r²SCAN run on orthorhombic SnLa4 in Imma, No. 74 finished: ρλ along the worst axis = 28.6 ×10⁻¹⁶ Ω m²
r²SCAN run on rhombohedral RhSe in R3m, No. 160 finished: ρλ along the worst axis = 30.6 ×10⁻¹⁶ Ω m²
r²SCAN run on ScAuSn in P63mc finished: ρλ along the worst axis = 150 ×10⁻¹⁶ Ω m²
r²SCAN run on tetragonal ZnTiZrHf in P4mm, No. 99 finished: ρλ along the worst axis = 21.7 ×10⁻¹⁶ Ω m²
r²SCAN run on monoclinic Cu2Ca2Si in C2/c, No. 15 finished: ρλ along the worst axis = 79.3 ×10⁻¹⁶ Ω m²
r²SCAN run on tetragonal Ru2MgCaGe2 in P4mm, No. 99 finished: ρλ along the worst axis = 128 ×10⁻¹⁶ Ω m²
r²SCAN run on hexagonal TiSc2B6 in P6/mmm, No. 191 finished: ρλ along the worst axis = 16.4 ×10⁻¹⁶ Ω m²
r²SCAN run on orthorhombic Ga3NiY4 in Pmm2, No. 25 finished: ρλ along the worst axis = 65.3 ×10⁻¹⁶ Ω m², transport spin polarisation = -6 %
r²SCAN run on tetragonal Cu4TiMg in P4/mmm, No. 123 finished: ρλ along the worst axis = 36.6 ×10⁻¹⁶ Ω m²
r²SCAN run on tetragonal Nb5Ta4Ti in P4/mmm, No. 123 finished: ρλ along the worst axis = 11.9 ×10⁻¹⁶ Ω m²
r²SCAN run on tetragonal Zn5Pd2Rh in I4/mmm, No. 139 finished: ρλ along the worst axis = 13.9 ×10⁻¹⁶ Ω m²
r²SCAN run on hexagonal ZnIr2B in P63/mmc, No. 194 finished: ρλ along the worst axis = 8.30 ×10⁻¹⁶ Ω m²